Calculated properties

## monoclinic ordered Sr1.5Ca0.5Ag3In (Pm, monoclinic)
PET-OMat-S (machine-learned potential) results
volume: 26.7 A^3/atom